PBEsol gives ordered Sn<sub>0.5</sub>Si<sub>2.5</sub>N<sub>4</sub> (space group No. 82) an ε<sub>s</sub> of 10.8.
PBEsol gives Hf<sub>3</sub>WCo<sub>2</sub>Ge<sub>3</sub> (space group No. 38) a near-Fermi-level density of states (DOS, window half-width ≈ 0.2 eV) of 0.539 states/eV per atom, a polycrystalline shear modulus in the Voigt-Reuss-Hill approximation of 95.37 GPa, a modulus of elasticity (Hill average) of 244.9 GPa, a Hill-averaged Poisson ratio of 0.284, a speed of sound (longitudinal, polycrystalline) of 4.999 km s⁻¹ and a transverse elastic wave velocity in the polycrystal of 2.746 km s⁻¹.
HSE06+D3(BJ) gives C<sub>6</sub>H<sub>9</sub>N<sub>3</sub>S<sub>2</sub> (space group No. 4) (+1.5% biaxial strain in the (001) plane) (remark: doubtful: the cell isn't fully relaxed) a CBM effective mass of 1.79 m_0.
SevenNet-0 (machine-learned potential) gives Ta<sub>4</sub>RuCo<sub>7</sub> (space group No. 10) (-1.2% biaxial strain in the (001) plane) an E<sub>strained</sub> − E<sub>unstrained</sub> of 2.274 meV/atom and a mean in-plane stress (negative in compression) of -2.356 GPa.
optB88-vdW gives CoAg2Sn4 (space group C2/m) a near-Fermi-level density of states (DOS, window half-width ≈ 0.2 eV) of 0.375 states/eV per atom.
r2SCAN+D3(BJ) gives RbCdCl<sub>2</sub>Br (space group No. 123) a computed bandgap of 2.09 eV.
r2SCAN gives Cr<sub>2</sub>Fe<sub>3</sub>Sn<sub>3</sub> (space group No. 47) a total magnetic moment per atom of 1.53 μ_B/atom.
PBEsol predicts that GaAlPAs (space group No. 156) (+3% biaxial strain in the (0001) plane, other dimensions held) has an average nearest-neighbor distance of 2.428 angstrom, a minimum first-shell coordination distance d<sub>min</sub> of Al of 2.441 angstrom and a longest Al bond length in the first coordination shell of 2.494 angstrom.